Relaxed structures from a DFT study of P on Si's site at the Si core of the basal 90° Shockley partial in SiC (P63mc)

They can include metastable forms and reference structures, such as a clean host or a free molecule. Learned potentials proposed many of the starting structures, and made any amorphous part.

The defect in the dipole's cell (C448PSi447, charge +2, net moment 1 μB), relaxed in r2SCAN:
896
Lattice="19.5304 -20.1947 -1.4829 17.7455 20.1947 1.5496 0 0 12.3107" pbc="T T T"
C 7.009 -2.979 -0.084
Si 5.331 -2.253 -0.104
C 19.099 -17.969 -0.033
Si 20.903 -17.345 -0.035
C 20.982 -15.451 -0.011
C 15.688 -15.423 -0.014
Si 17.467 -14.797 -0.009
Si 22.777 -14.828 -0.004
C 17.499 -12.907 0.013
C 22.814 -12.922 0.022
Si 15.738 -12.272 0.014
Si 21.042 -12.287 0.02
Si 26.389 -12.318 0.045
C 10.429 -10.415 0.024
C 15.736 -10.396 0.033
C 21.051 -10.391 0.04
Si 13.964 -9.775 0.034
Si 19.272 -9.76 0.041
Si 24.618 -9.753 0.049
C 8.648 -7.951 0.006
Si 10.419 -7.353 0.038
C 31.807 -5.31 0.027
Si 6.934 -4.851 -0.033
Si 28.173 -4.593 0.036
C 33.727 -2.809 -0.007
C 28.158 -2.605 0.002
Si 31.966 -2.151 -0.021
C 26.398 -10.398 0.051
C 13.941 -7.899 0.052
C 19.25 -7.863 0.06
C 24.614 -7.833 0.064
C 29.972 -7.825 0.051
Si 15.696 -7.257 0.061
Si 21.021 -7.233 0.066
Si 26.397 -7.187 0.065
C 10.412 -5.507 0.062
C 15.645 -5.374 0.086
C 20.968 -5.34 0.087
C 26.381 -5.26 0.079
Si 12.138 -4.817 0.085
Si 17.391 -4.727 0.09
Si 22.734 -4.699 0.093
C 12.084 -2.933 0.133
C 17.28 -2.834 0.114
C 22.622 -2.801 0.122
Si 15.481 -2.218 0.125
Si 20.79 -2.19 0.117
Si 26.218 -2.095 0.127
C 20.582 -0.305 0.135
Si 18.769 0.324 0.128
Si 10.319 -2.406 0.157
C 15.259 -0.333 0.152
Si 13.428 0.279 0.198
Si 24.037 0.369 0.186
C 25.85 -0.228 0.29
C 9.897 -0.573 0.453
C 8.309 -0.558 1.1
C 29.603 -0.171 1.269
C 4.434 -2.875 1.447
Si 7.889 -2.391 1.442
C 2.926 -0.318 1.411
Si 4.758 0.293 1.364
Si 31.421 0.403 1.419
C 4.937 2.183 1.429
Si 6.778 2.767 1.438
Si 18.247 -17.33 1.508
C 23.656 -15.472 1.531
C 18.326 -15.441 1.527
Si 14.837 -14.77 1.528
Si 20.112 -14.811 1.531
C 14.856 -12.893 1.55
Si 7.766 -7.348 1.538
C 7.778 -5.494 1.521
C 30.985 -2.749 1.529
Si 2.711 -2.213 1.45
Si 34.664 -2.186 1.526
Si 29.195 -2.07 1.495
C 34.863 -0.29 1.495
Si 36.68 0.335 1.504
C 31.588 2.28 1.5
Si 33.37 2.89 1.513
Si 28.16 3.025 1.535
C 6.82 4.676 1.494
C 28.184 4.861 1.535
Si 29.952 5.457 1.54
Si 10.43 10.433 1.543
C 15.798 12.311 1.53
C 21.099 12.284 1.534
Si 17.584 12.932 1.527
Si 22.871 12.889 1.535
Si 12.241 12.973 1.528
C 17.641 14.826 1.506
C 22.907 14.764 1.511
Si 14.098 15.484 1.503
Si 19.434 15.452 1.5
C 19.549 17.35 1.469
Si 17.808 17.995 1.47
C 20.15 -12.913 1.555
C 25.488 -12.947 1.576
Si 13.093 -12.266 1.552
Si 18.384 -12.281 1.556
Si 23.712 -12.298 1.567
C 13.088 -10.405 1.568
C 18.388 -10.393 1.575
C 23.724 -10.391 1.583
Si 11.313 -9.802 1.566
Si 16.614 -9.762 1.576
Si 21.942 -9.757 1.583
Si 27.291 -9.753 1.594
C 11.302 -7.944 1.577
C 16.588 -7.874 1.597
C 21.927 -7.852 1.601
C 27.295 -7.821 1.6
Si 13.053 -7.295 1.593
Si 18.351 -7.242 1.603
Si 23.704 -7.216 1.606
Si 29.078 -7.181 1.589
C 13.019 -5.423 1.62
C 18.295 -5.355 1.625
C 23.664 -5.312 1.626
C 29.089 -5.237 1.575
Si 9.541 -4.916 1.602
Si 14.752 -4.751 1.629
Si 20.052 -4.716 1.631
Si 25.441 -4.657 1.628
Si 30.919 -4.663 1.562
C 10.511 2.085 1.649
C 15.941 2.202 1.65
C 21.253 2.229 1.644
C 26.432 2.387 1.633
Si 12.305 2.769 1.647
Si 17.701 2.838 1.64
Si 22.983 2.882 1.641
C 12.238 4.672 1.604
C 17.617 4.726 1.611
C 22.924 4.76 1.609
Si 8.627 5.285 1.561
Si 14.021 5.331 1.603
Si 19.378 5.367 1.606
Si 24.661 5.435 1.594
C 8.636 7.218 1.555
C 13.993 7.24 1.578
C 19.341 7.258 1.583
C 24.645 7.3 1.577
C 29.954 7.32 1.559
Si 12.204 7.862 1.569
Si 17.558 7.88 1.578
Si 22.868 7.897 1.579
Si 28.181 7.927 1.563
C 12.206 9.778 1.55
C 17.55 9.772 1.557
C 22.857 9.766 1.562
Si 15.776 10.407 1.551
Si 21.088 10.398 1.556
Si 26.397 10.384 1.566
C 9.556 -3.086 1.667
C 14.653 -2.858 1.661
C 19.937 -2.821 1.654
C 25.351 -2.751 1.664
Si 12.867 -2.259 1.682
Si 18.125 -2.202 1.655
Si 23.482 -2.166 1.665
C 17.926 -0.316 1.669
C 23.225 -0.283 1.712
Si 16.107 0.31 1.682
Si 21.415 0.339 1.677
C 12.579 -0.377 1.764
Si 10.705 0.186 1.892
Si 26.61 0.546 1.861
Si 7.492 0.207 2.747
Si 28.808 0.562 2.793
C 5.617 -0.36 2.875
C 19.099 -17.97 3.043
Si 20.902 -17.345 3.042
Si 6.934 -4.851 3.045
C 7.009 -2.979 2.993
Si 5.331 -2.253 2.974
C 32.193 -0.261 2.987
Si 2.072 0.321 2.959
Si 34.027 0.355 3.029
C 7.685 2.105 2.967
C 2.238 2.213 2.982
C 29.012 2.393 3.04
Si 4.056 2.826 2.976
Si 30.773 2.955 3.044
Si 5.931 5.33 3.034
C 14.971 14.844 3.045
C 20.287 14.808 3.044
Si 22.069 15.423 3.041
Si 16.777 15.465 3.04
C 16.887 17.365 3.015
C 20.982 -15.451 3.066
C 15.687 -15.423 3.064
Si 17.466 -14.798 3.069
Si 22.777 -14.828 3.073
C 17.498 -12.907 3.091
C 22.814 -12.922 3.1
Si 15.738 -12.272 3.092
Si 21.042 -12.287 3.098
Si 26.389 -12.318 3.123
C 10.429 -10.415 3.101
C 15.736 -10.395 3.111
C 21.051 -10.391 3.117
C 26.398 -10.398 3.129
Si 13.963 -9.775 3.111
Si 19.272 -9.76 3.118
Si 24.618 -9.753 3.126
C 8.647 -7.951 3.083
C 13.941 -7.899 3.13
C 19.25 -7.863 3.138
C 24.614 -7.833 3.141
C 29.972 -7.826 3.128
Si 10.419 -7.354 3.116
Si 15.696 -7.257 3.138
Si 21.021 -7.233 3.143
Si 26.397 -7.187 3.143
C 10.412 -5.507 3.14
C 31.807 -5.312 3.104
Si 28.174 -4.593 3.111
C 33.722 -2.806 3.07
C 28.162 -2.603 3.075
Si 31.955 -2.157 3.058
C 34.198 2.241 3.051
Si 9.545 2.691 3.139
C 9.528 4.626 3.118
C 14.937 4.71 3.149
C 25.55 4.83 3.135
C 30.812 4.818 3.073
Si 11.321 5.295 3.133
Si 16.709 5.354 3.144
Si 22.029 5.385 3.144
Si 27.303 5.469 3.091
C 11.311 7.22 3.11
C 16.672 7.252 3.12
C 21.998 7.267 3.121
C 27.298 7.323 3.099
Si 9.531 7.862 3.094
Si 14.884 7.872 3.114
Si 20.219 7.886 3.118
Si 25.52 7.916 3.112
C 9.537 9.788 3.082
C 14.882 9.774 3.093
C 20.208 9.768 3.098
C 25.512 9.772 3.106
Si 13.105 10.415 3.086
Si 18.437 10.404 3.092
Si 23.737 10.388 3.098
C 13.124 12.331 3.069
C 18.456 12.3 3.07
C 23.739 12.259 3.079
Si 14.919 12.944 3.065
Si 20.234 12.919 3.068
C 15.645 -5.374 3.163
C 20.969 -5.339 3.165
C 26.381 -5.259 3.156
Si 12.138 -4.817 3.163
Si 17.391 -4.727 3.168
Si 22.736 -4.698 3.172
C 12.084 -2.933 3.21
C 17.279 -2.834 3.192
C 22.625 -2.8 3.202
Si 10.319 -2.406 3.235
Si 15.481 -2.218 3.203
Si 20.792 -2.19 3.196
Si 26.223 -2.097 3.202
C 15.259 -0.333 3.23
C 20.587 -0.304 3.216
Si 18.771 0.324 3.207
C 13.248 2.171 3.199
C 18.61 2.215 3.183
C 23.871 2.26 3.187
Si 15.02 2.818 3.184
Si 20.357 2.853 3.178
Si 25.565 2.978 3.165
C 20.279 4.737 3.15
Si 13.428 0.279 3.276
Si 24.031 0.375 3.26
C 25.842 -0.228 3.357
C 9.897 -0.573 3.53
C 8.309 -0.558 4.178
C 29.532 -0.198 4.391
Si 4.758 0.293 4.442
C 4.433 -2.875 4.525
Si 7.889 -2.391 4.519
Si 2.711 -2.214 4.528
C 2.926 -0.318 4.489
Si 31.402 0.408 4.517
C 4.936 2.183 4.506
Si 6.778 2.767 4.515
C 19.549 17.35 4.546
Si 17.807 17.995 4.548
C 17.999 19.892 4.522
Si 18.248 -17.33 4.584
C 23.656 -15.472 4.608
C 18.326 -15.441 4.604
Si 14.837 -14.771 4.607
Si 20.112 -14.811 4.609
C 14.856 -12.893 4.628
C 20.15 -12.913 4.632
Si 13.093 -12.265 4.629
Si 18.385 -12.28 4.633
Si 23.712 -12.298 4.644
C 13.088 -10.404 4.646
Si 11.313 -9.803 4.644
Si 7.766 -7.348 4.616
C 7.778 -5.494 4.599
Si 30.919 -4.666 4.64
C 30.983 -2.753 4.608
Si 34.664 -2.187 4.603
Si 29.188 -2.082 4.585
C 34.864 -0.291 4.568
Si 36.68 0.335 4.578
C 31.577 2.281 4.58
Si 33.365 2.89 4.592
Si 28.173 3.025 4.6
C 6.82 4.676 4.571
C 28.182 4.863 4.62
Si 8.627 5.285 4.638
Si 29.951 5.458 4.617
C 8.636 7.218 4.632
C 29.954 7.32 4.637
Si 12.204 7.862 4.647
Si 28.181 7.927 4.64
C 12.206 9.778 4.628
C 17.551 9.772 4.634
C 22.857 9.766 4.64
Si 10.43 10.433 4.621
Si 15.776 10.407 4.628
Si 21.088 10.398 4.633
Si 26.397 10.383 4.643
C 15.798 12.311 4.607
C 21.099 12.284 4.611
Si 17.584 12.932 4.605
Si 22.871 12.889 4.612
Si 12.24 12.972 4.605
C 17.641 14.826 4.583
C 22.907 14.764 4.588
Si 14.096 15.484 4.58
Si 19.434 15.452 4.578
C 25.488 -12.947 4.654
C 18.388 -10.393 4.653
C 23.725 -10.391 4.661
Si 16.614 -9.762 4.654
Si 21.942 -9.757 4.661
Si 27.291 -9.753 4.671
C 11.301 -7.944 4.655
C 16.588 -7.874 4.674
C 21.928 -7.851 4.679
C 27.295 -7.821 4.678
Si 13.053 -7.295 4.67
Si 18.351 -7.242 4.68
Si 23.705 -7.215 4.684
Si 29.078 -7.181 4.666
C 13.019 -5.423 4.697
C 18.296 -5.354 4.703
C 23.666 -5.311 4.704
C 29.089 -5.239 4.652
Si 9.541 -4.916 4.68
Si 14.751 -4.751 4.707
Si 20.053 -4.716 4.708
Si 25.444 -4.656 4.707
C 9.556 -3.086 4.745
C 14.652 -2.859 4.739
C 19.937 -2.821 4.732
C 25.36 -2.747 4.745
Si 18.125 -2.202 4.733
Si 23.489 -2.165 4.745
C 17.927 -0.316 4.747
C 10.511 2.085 4.726
C 15.942 2.202 4.728
C 21.256 2.229 4.723
C 26.441 2.382 4.709
Si 12.305 2.769 4.725
Si 17.702 2.838 4.717
Si 22.986 2.884 4.719
C 12.238 4.672 4.682
C 17.618 4.726 4.689
C 22.926 4.761 4.687
Si 14.021 5.331 4.681
Si 19.379 5.367 4.684
Si 24.663 5.436 4.673
C 13.993 7.24 4.656
C 19.341 7.258 4.66
C 24.646 7.3 4.655
Si 17.558 7.88 4.656
Si 22.868 7.897 4.656
Si 12.867 -2.259 4.759
C 12.579 -0.377 4.842
C 23.24 -0.28 4.796
Si 16.108 0.31 4.76
Si 21.421 0.34 4.759
Si 26.557 0.556 4.896
Si 10.705 0.186 4.97
Si 7.492 0.207 5.825
C 5.617 -0.36 5.952
Si 2.071 0.321 6.036
Si 28.897 0.565 5.951
C 7.685 2.105 6.045
C 19.099 -17.97 6.12
Si 20.902 -17.345 6.12
C 20.982 -15.451 6.144
C 15.689 -15.422 6.142
Si 17.467 -14.797 6.147
Si 6.934 -4.851 6.122
C 7.009 -2.979 6.071
C 33.725 -2.809 6.148
Si 5.331 -2.253 6.051
Si 31.961 -2.157 6.134
C 32.214 -0.262 6.059
Si 34.032 0.354 6.101
C 2.238 2.213 6.059
C 34.2 2.241 6.127
C 29.002 2.391 6.129
Si 4.056 2.825 6.053
Si 30.777 2.956 6.13
Si 5.931 5.33 6.111
C 13.125 12.33 6.146
C 18.456 12.3 6.147
Si 14.919 12.944 6.143
Si 20.234 12.919 6.146
C 14.971 14.844 6.122
C 20.287 14.808 6.122
Si 22.069 15.423 6.118
Si 16.777 15.465 6.118
C 16.887 17.365 6.092
Si 22.777 -14.828 6.151
C 17.499 -12.907 6.168
C 22.814 -12.922 6.177
Si 15.739 -12.271 6.17
Si 21.042 -12.287 6.176
Si 26.389 -12.318 6.201
C 10.428 -10.415 6.18
C 15.736 -10.395 6.189
C 21.052 -10.391 6.195
C 26.398 -10.398 6.207
Si 13.963 -9.775 6.189
Si 19.273 -9.759 6.196
Si 24.619 -9.753 6.204
C 8.647 -7.951 6.161
C 13.941 -7.899 6.207
C 19.25 -7.863 6.216
C 24.615 -7.833 6.219
C 29.971 -7.826 6.206
Si 10.419 -7.354 6.193
Si 15.696 -7.257 6.216
Si 21.021 -7.233 6.221
Si 26.397 -7.188 6.221
C 10.412 -5.507 6.217
C 15.645 -5.374 6.241
C 20.969 -5.339 6.242
C 26.383 -5.26 6.235
C 31.808 -5.315 6.181
Si 12.138 -4.817 6.24
Si 17.391 -4.727 6.246
Si 22.736 -4.698 6.249
Si 28.179 -4.597 6.193
C 28.173 -2.617 6.163
Si 9.545 2.692 6.217
C 9.528 4.626 6.196
C 14.937 4.71 6.226
C 20.28 4.737 6.228
C 25.553 4.83 6.211
C 30.81 4.818 6.152
Si 11.321 5.295 6.21
Si 16.709 5.354 6.222
Si 22.03 5.385 6.222
Si 27.303 5.474 6.169
C 11.311 7.22 6.188
C 16.672 7.252 6.198
C 21.998 7.267 6.199
C 27.297 7.327 6.178
Si 9.531 7.862 6.172
Si 14.884 7.872 6.192
Si 20.219 7.885 6.196
Si 25.52 7.917 6.19
C 9.537 9.787 6.16
C 14.882 9.773 6.17
C 20.208 9.768 6.176
C 25.511 9.773 6.184
Si 13.105 10.415 6.164
Si 18.438 10.404 6.17
Si 23.737 10.388 6.176
C 23.739 12.259 6.157
C 12.084 -2.933 6.288
C 17.279 -2.835 6.27
C 22.626 -2.8 6.278
Si 10.319 -2.406 6.312
Si 15.481 -2.218 6.28
Si 20.793 -2.191 6.273
Si 26.25 -2.104 6.283
C 15.258 -0.333 6.308
C 20.59 -0.305 6.293
Si 18.772 0.324 6.284
Si 24.059 0.386 6.338
C 13.248 2.171 6.277
C 18.611 2.215 6.261
C 23.878 2.263 6.265
Si 15.02 2.818 6.261
Si 20.358 2.854 6.257
Si 25.574 2.978 6.258
C 25.933 -0.22 6.447
Si 13.428 0.279 6.354
C 9.897 -0.573 6.608
C 8.308 -0.558 7.256
C 29.622 -0.204 7.494
Si 4.758 0.293 7.519
C 4.434 -2.875 7.602
Si 7.889 -2.391 7.597
Si 2.711 -2.214 7.605
C 2.926 -0.318 7.566
C 34.863 -0.29 7.647
Si 31.426 0.396 7.597
C 4.936 2.183 7.584
Si 6.778 2.767 7.593
C 6.82 4.676 7.649
C 19.549 17.35 7.624
Si 17.807 17.995 7.625
C 17.997 19.892 7.599
Si 18.249 -17.33 7.662
C 23.656 -15.472 7.686
C 18.327 -15.44 7.682
Si 14.84 -14.768 7.684
Si 20.113 -14.811 7.687
C 14.858 -12.891 7.705
C 20.15 -12.913 7.71
C 25.488 -12.946 7.732
Si 13.094 -12.265 7.707
Si 18.385 -12.28 7.711
Si 23.713 -12.297 7.722
C 13.088 -10.404 7.724
C 18.388 -10.393 7.731
C 23.725 -10.39 7.738
Si 11.313 -9.802 7.722
Si 16.614 -9.762 7.732
Si 21.942 -9.757 7.738
Si 27.291 -9.753 7.749
C 11.302 -7.944 7.733
Si 7.766 -7.348 7.693
Si 13.053 -7.295 7.748
Si 29.079 -7.181 7.745
C 7.778 -5.494 7.676
C 29.092 -5.24 7.733
Si 30.924 -4.669 7.719
C 30.995 -2.761 7.687
Si 34.664 -2.187 7.681
Si 29.21 -2.076 7.664
Si 36.679 0.335 7.656
C 31.587 2.278 7.657
Si 33.369 2.89 7.669
Si 28.167 3.038 7.691
C 28.182 4.873 7.698
Si 8.627 5.285 7.716
Si 29.952 5.462 7.697
C 8.636 7.218 7.71
C 13.993 7.24 7.734
C 19.341 7.258 7.738
C 24.647 7.298 7.733
C 29.955 7.323 7.715
Si 12.204 7.862 7.725
Si 17.558 7.881 7.733
Si 22.869 7.897 7.734
Si 28.182 7.927 7.719
C 12.206 9.779 7.705
C 17.55 9.772 7.712
C 22.857 9.766 7.718
Si 10.43 10.433 7.698
Si 15.776 10.407 7.706
Si 21.088 10.398 7.711
Si 26.397 10.384 7.721
C 15.798 12.311 7.685
C 21.099 12.284 7.689
Si 17.584 12.932 7.682
Si 22.871 12.889 7.69
Si 12.241 12.97 7.683
C 17.641 14.826 7.66
C 22.907 14.764 7.666
Si 14.097 15.483 7.658
Si 19.433 15.452 7.655
C 16.588 -7.874 7.752
C 21.928 -7.851 7.757
C 27.295 -7.821 7.756
Si 18.351 -7.243 7.758
Si 23.706 -7.215 7.761
C 13.019 -5.423 7.775
C 18.295 -5.355 7.78
C 23.667 -5.311 7.781
Si 9.541 -4.916 7.758
Si 14.751 -4.751 7.785
Si 20.052 -4.716 7.785
Si 25.445 -4.655 7.783
C 9.556 -3.086 7.822
C 14.652 -2.859 7.817
C 19.937 -2.821 7.808
C 25.362 -2.745 7.817
Si 12.867 -2.259 7.837
Si 18.125 -2.202 7.81
Si 23.494 -2.167 7.819
C 17.926 -0.316 7.823
Si 16.107 0.31 7.837
Si 21.428 0.341 7.831
C 10.511 2.085 7.804
C 15.942 2.202 7.805
C 21.259 2.229 7.8
C 26.438 2.392 7.797
Si 12.305 2.769 7.803
Si 17.702 2.838 7.795
Si 22.989 2.882 7.802
C 12.238 4.672 7.759
C 17.617 4.726 7.766
C 22.927 4.76 7.765
Si 14.021 5.331 7.758
Si 19.379 5.367 7.762
Si 24.665 5.433 7.752
C 12.579 -0.377 7.919
C 23.26 -0.282 7.867
Si 10.705 0.186 8.048
Si 26.64 0.558 8.051
Si 7.492 0.207 8.902
C 5.617 -0.36 9.03
Si 28.829 0.573 8.975
C 7.009 -2.979 9.149
Si 5.331 -2.253 9.129
C 32.215 -0.263 9.15
Si 2.072 0.321 9.113
C 7.685 2.105 9.122
C 2.238 2.213 9.136
Si 4.056 2.826 9.131
C 19.101 -17.969 9.198
Si 20.903 -17.345 9.197
C 20.983 -15.451 9.222
C 15.689 -15.422 9.219
Si 17.467 -14.797 9.225
Si 22.778 -14.828 9.229
C 17.499 -12.906 9.246
Si 15.739 -12.272 9.248
C 8.647 -7.951 9.238
Si 6.933 -4.851 9.2
C 33.727 -2.809 9.228
C 28.172 -2.598 9.24
Si 31.964 -2.157 9.212
Si 34.034 0.353 9.185
C 34.203 2.24 9.205
C 29.02 2.405 9.199
Si 30.781 2.959 9.202
C 30.816 4.822 9.229
Si 5.931 5.33 9.189
Si 27.302 5.473 9.249
Si 9.531 7.862 9.25
C 9.537 9.788 9.238
C 14.882 9.773 9.248
Si 13.105 10.415 9.242
Si 18.437 10.404 9.247
C 13.124 12.331 9.225
C 18.456 12.3 9.225
C 23.739 12.259 9.234
Si 14.919 12.943 9.221
Si 20.233 12.919 9.223
C 14.971 14.843 9.2
C 20.287 14.808 9.199
Si 22.069 15.423 9.196
Si 16.777 15.465 9.195
C 16.887 17.365 9.17
C 22.814 -12.922 9.255
Si 21.042 -12.287 9.253
Si 26.389 -12.318 9.278
C 10.429 -10.414 9.258
C 15.736 -10.395 9.267
C 21.052 -10.391 9.273
C 26.398 -10.398 9.284
Si 13.964 -9.775 9.267
Si 19.273 -9.759 9.274
Si 24.619 -9.752 9.282
C 13.941 -7.899 9.285
C 19.25 -7.863 9.293
C 24.615 -7.832 9.297
C 29.972 -7.826 9.285
Si 10.419 -7.353 9.271
Si 15.696 -7.257 9.294
Si 21.021 -7.233 9.299
Si 26.398 -7.186 9.298
C 10.412 -5.507 9.295
C 15.645 -5.374 9.319
C 20.969 -5.339 9.32
C 26.383 -5.257 9.312
C 31.809 -5.314 9.262
Si 12.138 -4.817 9.318
Si 17.391 -4.727 9.323
Si 22.736 -4.698 9.326
Si 28.178 -4.59 9.27
C 17.279 -2.835 9.347
Si 20.793 -2.19 9.348
C 18.611 2.215 9.337
C 23.877 2.259 9.349
Si 9.545 2.692 9.294
Si 15.02 2.818 9.339
Si 20.357 2.853 9.334
Si 25.572 2.974 9.33
C 9.528 4.626 9.273
C 14.937 4.71 9.304
C 20.279 4.737 9.305
C 25.552 4.828 9.296
Si 11.321 5.295 9.288
Si 16.709 5.354 9.299
Si 22.029 5.385 9.3
C 11.311 7.22 9.265
C 16.672 7.252 9.275
C 21.998 7.267 9.276
C 27.297 7.326 9.258
Si 14.884 7.872 9.269
Si 20.219 7.886 9.273
Si 25.52 7.917 9.269
C 20.208 9.768 9.253
C 25.512 9.773 9.261
Si 23.737 10.388 9.254
C 12.084 -2.933 9.366
C 22.626 -2.8 9.352
Si 10.319 -2.406 9.39
Si 15.481 -2.218 9.357
Si 26.23 -2.093 9.364
C 15.258 -0.333 9.385
C 20.591 -0.305 9.365
Si 13.428 0.279 9.431
Si 18.773 0.324 9.358
Si 24.051 0.373 9.432
C 13.248 2.171 9.354
C 25.869 -0.225 9.541
C 9.897 -0.573 9.686
C 8.308 -0.558 10.333
C 2.926 -0.318 10.644
C 29.575 -0.152 10.612
Si 4.758 0.293 10.597
Si 18.25 -17.329 10.74
C 4.433 -2.875 10.68
Si 7.889 -2.39 10.674
Si 2.711 -2.213 10.683
C 34.873 -0.291 10.724
Si 36.684 0.335 10.734
Si 31.419 0.403 10.676
C 4.936 2.183 10.662
C 31.59 2.281 10.733
Si 6.778 2.767 10.67
Si 33.372 2.89 10.746
Si 28.176 3.032 10.747
C 6.82 4.676 10.726
C 17.641 14.826 10.738
C 22.907 14.764 10.744
Si 14.098 15.483 10.737
Si 19.434 15.452 10.733
C 19.549 17.35 10.702
Si 17.808 17.995 10.703
C 17.999 19.892 10.676
C 23.656 -15.472 10.764
C 18.328 -15.44 10.76
Si 14.837 -14.773 10.761
Si 20.113 -14.811 10.764
C 14.855 -12.895 10.783
C 20.151 -12.913 10.788
C 25.488 -12.946 10.809
Si 13.093 -12.266 10.785
Si 18.385 -12.28 10.789
Si 23.713 -12.297 10.8
C 13.088 -10.404 10.801
C 18.388 -10.393 10.808
C 23.725 -10.39 10.816
Si 11.313 -9.802 10.799
Si 16.614 -9.762 10.81
Si 21.942 -9.757 10.816
Si 27.291 -9.753 10.826
C 11.302 -7.944 10.81
C 16.588 -7.874 10.83
C 21.927 -7.852 10.834
C 27.295 -7.82 10.833
Si 7.766 -7.348 10.771
Si 13.053 -7.295 10.826
Si 18.351 -7.242 10.835
Si 23.705 -7.215 10.839
Si 29.078 -7.18 10.822
C 7.778 -5.494 10.754
C 29.09 -5.236 10.81
Si 9.541 -4.915 10.835
Si 30.92 -4.662 10.796
C 30.984 -2.745 10.764
Si 34.668 -2.187 10.759
Si 29.193 -2.07 10.752
C 12.238 4.672 10.837
C 17.617 4.726 10.843
C 22.924 4.761 10.843
C 28.184 4.864 10.78
Si 8.627 5.285 10.794
Si 14.021 5.331 10.836
Si 19.378 5.367 10.839
Si 24.66 5.437 10.829
Si 29.954 5.459 10.772
C 8.636 7.218 10.788
C 13.993 7.24 10.811
C 19.341 7.258 10.816
C 24.645 7.301 10.811
C 29.955 7.321 10.793
Si 12.204 7.862 10.802
Si 17.558 7.88 10.811
Si 22.868 7.898 10.812
Si 28.181 7.928 10.797
C 12.207 9.778 10.783
C 17.55 9.772 10.79
C 22.857 9.767 10.795
Si 10.43 10.433 10.776
Si 15.776 10.407 10.784
Si 21.088 10.399 10.789
Si 26.397 10.384 10.799
C 15.798 12.311 10.763
C 21.099 12.284 10.767
Si 17.584 12.932 10.76
Si 22.871 12.889 10.768
Si 12.241 12.971 10.762
C 13.019 -5.423 10.853
C 18.295 -5.354 10.858
C 23.664 -5.312 10.858
Si 14.752 -4.751 10.862
Si 20.052 -4.716 10.863
Si 25.441 -4.656 10.861
C 9.556 -3.086 10.9
C 14.652 -2.858 10.894
C 19.938 -2.821 10.885
C 25.351 -2.751 10.896
Si 12.867 -2.259 10.915
Si 18.125 -2.202 10.887
Si 23.483 -2.165 10.897
C 17.927 -0.316 10.9
C 23.224 -0.283 10.947
Si 16.108 0.31 10.914
Si 21.417 0.339 10.911
C 10.511 2.085 10.881
C 15.942 2.202 10.882
C 21.254 2.229 10.877
C 26.453 2.372 10.877
Si 12.305 2.769 10.88
Si 17.701 2.838 10.872
Si 22.984 2.882 10.877
C 12.579 -0.377 10.997
Si 10.705 0.186 11.125
Si 26.583 0.55 11.125
Si 7.492 0.207 11.98
C 5.617 -0.36 12.108
P 28.815 0.574 12.073
C 32.233 -0.26 12.216
Si 2.071 0.322 12.192
C 7.685 2.105 12.2
C 2.238 2.213 12.215
Si 4.056 2.826 12.209
C 16.889 17.364 12.248
Si 34.041 0.354 12.257
C 34.205 2.241 12.283
C 29.019 2.354 12.268
Si 30.791 2.95 12.278
C 30.808 4.812 12.306
Si 5.931 5.33 12.267
Si 27.3 5.473 12.324
C 11.311 7.22 12.343
C 27.296 7.326 12.334
Si 9.531 7.862 12.327
Si 14.885 7.872 12.347
Si 25.519 7.918 12.345
C 9.537 9.788 12.316
C 14.882 9.773 12.326
C 20.208 9.768 12.331
C 25.511 9.773 12.339
Si 13.105 10.415 12.32
Si 18.437 10.404 12.325
Si 23.737 10.389 12.331
C 13.125 12.331 12.303
C 18.456 12.3 12.303
C 23.739 12.26 12.312
Si 14.92 12.943 12.299
Si 20.233 12.919 12.301
C 14.972 14.843 12.278
C 20.287 14.808 12.277
Si 22.069 15.423 12.274
Si 16.778 15.465 12.273
C 13.248 2.171 12.432
C 18.609 2.215 12.415
C 23.873 2.259 12.419
Si 9.545 2.692 12.372
Si 15.02 2.818 12.416
Si 20.355 2.853 12.411
Si 25.567 2.978 12.411
C 9.528 4.626 12.351
C 14.937 4.71 12.381
C 20.278 4.737 12.383
C 25.549 4.83 12.366
Si 11.321 5.295 12.366
Si 16.709 5.354 12.377
Si 22.028 5.386 12.377
C 16.672 7.252 12.353
C 21.997 7.268 12.354
Si 20.218 7.886 12.351
C 17.998 19.892 13.756
